Q: What does DFT-PBEsol give for tetragonal KRh2As2(101) in I4/mmm, no. 139 (11.4 Å film)?
A: The surface energy γ is 1.0 J m-2.

Q: What does PET-OMAD-S (machine-learned potential) give for orthorhombic Ag2HgGeSe2Te2(110) in Fmm2, no. 42 (12.3 Å film) (remark: doubtful: the cells may differ in a second way, such as a distortion that only some of them made, so their differences needn't come from the stated change)?
A: The surface energy γ is 0.3 J m-2.

Task: estimate the r²SCAN+SOC result for the (11-20) surface of KBaBi in P63/mmc (12.1 Å film).
Answer: surface energy γ 0.4 J m-2

Task: estimate the r²SCAN+SOC result for tetragonal CaSc2Pd2(100) in P4/mbm, no. 127 (7.8 Å film) (remark: doubtful: it includes the strain energy of another functional's geometry).
Answer: surface energy γ 1.1 J m-2

Q: What does DFT-PBEsol give for tetragonal Rb2MgCl2I2(100) in I4/mmm, no. 139 (5.1 Å film)?
A: The surface energy γ is 0.2 J m-2.

Q: What does DFT-r2SCAN give for orthorhombic Ti3MoSi4(010) in Cmc2_1, no. 36 (9.9 Å film)?
A: The surface energy γ is 2.4 J m-2.

Q: What does DFT-r2SCAN give for the (101) surface of K2SCl4Br2 in I4/m (5.7 Å film)?
A: The surface energy γ is 0.1 J m-2.

Task: estimate the TM result for the (10-11) surface of RuNi2Cu2 in R-3m (8.8 Å film) (remark: doubtful: it includes the strain energy of another functional's geometry).
Answer: surface energy γ 2.8 J m-2